{"compound": "AuCdCuZn", "space_group": "F-43m", "method": "r2SCAN meta-GGA", "heat of formation [eV/atom]": -0.07}